DFT results

HSE06 predicts that the C interstitial near the SiO2/4H-SiC(1-100) interface (1.0 Å into the amorphous SiO2 from interface 2, bonded to 1 C + 1 O at charge +2, bonded to 1 C + 1 O + 1 Si at charge -2, Fermi level at the VBM of 4H-SiC, against graphite) (remark: one site in one model; includes a wider rearrangement of the stack; the defect moves or rebonds away from this site; not converged with the cell's size; not checked against measurements) has a formation energy for a defect charge of 0 of 1.16 eV.